- polar orthorhombic HfO2 (space group Pca21, no. 29), native oxygen interstitial complexed with a substitutional fluorine impurity at the oxygen site (O_i–F_O): HSE06 (remark: F_O–O_i(-1) has rearranged away from the named sites) Eb (EF at midgap, positive = bound) 1.08 eV